DFT results

| formula | symmetry | method | result |
|---|---|---|---|
| Ge<sub>5</sub>La | Immm, orthorhombic | r²SCAN | SC gap 1.3 meV; relative width of the superconducting gap distribution 40 %; superconducting London penetration depth 46 nm; ξ 65 nm; γ (with electron-phonon mass enhancement) 13 mJ/(K² mol of formula units); N(E<sub>F</sub>) for both spins 0.43 per eV per atom |
| AsPt<sub>5</sub>Zn | P4/mmm, tetragonal | r²SCAN | SC gap 0.020 meV; superconducting London penetration depth 53 nm; ξ 3800 nm; γ (with electron-phonon mass enhancement) 10 mJ/(K² mol of formula units); N(E<sub>F</sub>) for both spins 0.45 per eV per atom; plasma frequency 4.4 eV |
| Al<sub>2</sub>Hf<sub>6</sub>N | Fm-3m, cubic | r²SCAN | SC gap 1.5 meV; relative width of the superconducting gap distribution 10 %; superconducting London penetration depth 120 nm; ξ 14 nm; γ (with electron-phonon mass enhancement) 41 mJ/(K² mol of formula units); N(E<sub>F</sub>) for both spins 0.97 per eV per atom |
| Mo8P5 | Pm | r²SCAN | SC gap 0.46 meV; relative width of the superconducting gap distribution 73 %; superconducting London penetration depth 85 nm; ξ 83 nm; γ (with electron-phonon mass enhancement) 27 mJ/(K² mol of formula units); N(E<sub>F</sub>) for both spins 0.55 per eV per atom |
| C<sub>5</sub>N<sub>3</sub>Zr<sub>8</sub> | R-3m, rhombohedral | r²SCAN | SC gap 0.15 meV; superconducting London penetration depth 41 nm; ξ 870 nm; γ (with electron-phonon mass enhancement) 11 mJ/(K² mol of formula units); N(E<sub>F</sub>) for both spins 0.21 per eV per atom; plasma frequency 5.7 eV |
| La<sub>3</sub>Te<sub>4</sub> | I-43d, cubic | r²SCAN | SC gap 0.76 meV; relative width of the superconducting gap distribution 21 %; superconducting London penetration depth 130 nm; ξ 32 nm; γ (with electron-phonon mass enhancement) 32 mJ/(K² mol of formula units); N(E<sub>F</sub>) for both spins 1.03 per eV per atom |
| CaNiSi2 | Cmcm | r²SCAN | SC gap 0.073 meV; superconducting London penetration depth 47 nm; ξ 1300 nm; γ (with electron-phonon mass enhancement) 5.1 mJ/(K² mol of formula units); N(E<sub>F</sub>) for both spins 0.38 per eV per atom; plasma frequency 5.0 eV |
| Sc5Ge4 | Pnma | GGA-PBEsol | SC gap 0.041 meV; superconducting London penetration depth 130 nm; ξ 740 nm; γ (with electron-phonon mass enhancement) 16 mJ/(K² mol of formula units); N(E<sub>F</sub>) for both spins 0.54 per eV per atom; plasma frequency 1.7 eV |
| WMo3 | R-3m | PBEsol with spin–orbit coupling | SC gap 0.041 meV; superconducting London penetration depth 29 nm; ξ 3200 nm; γ (with electron-phonon mass enhancement) 7.0 mJ/(K² mol of formula units); N(E<sub>F</sub>) for both spins 0.54 per eV per atom; plasma frequency 8.1 eV |
| Ga<sub>3</sub>Pt<sub>2</sub>RuSc<sub>3</sub> | P-62m, hexagonal | PBEsol with spin–orbit coupling | SC gap 0.17 meV; relative width of the superconducting gap distribution 41 %; superconducting London penetration depth 88 nm; ξ 220 nm; γ (with electron-phonon mass enhancement) 20 mJ/(K² mol of formula units); N(E<sub>F</sub>) for both spins 0.63 per eV per atom |
| B<sub>2</sub>Ru<sub>2</sub>Sr | I4/mmm, tetragonal | r²SCAN | SC gap 0.026 meV; superconducting London penetration depth 93 nm; ξ 1800 nm; γ (with electron-phonon mass enhancement) 6.9 mJ/(K² mol of formula units); N(E<sub>F</sub>) for both spins 0.43 per eV per atom; plasma frequency 2.5 eV |
| Ge<sub>4</sub>Ni<sub>3</sub>PdY<sub>2</sub> | P-4m2, tetragonal | r²SCAN | SC gap 0.074 meV; superconducting London penetration depth 49 nm; ξ 1000 nm; γ (with electron-phonon mass enhancement) 18 mJ/(K² mol of formula units); N(E<sub>F</sub>) for both spins 0.53 per eV per atom; plasma frequency 4.8 eV |